First-principles data

crystal & method & remark & activation barrier from the separately adsorbed reactants [eV] \\
\hline
reaction Ru(Cp)* + O* → Ru(cyclo[CCHCHCHCH])* + OH* on Ru(0001) & optB88-vdW//rev-vdW-DF2 & the same calculation in rev-vdW-DF2 missed its lab check & 1.93 \\
CH$_{2}$CCHCCH* + O* → CHCCHCCH* + OH* on Mo(321) & rev-vdW-DF2 & this method missed its lab check & 1.03 \\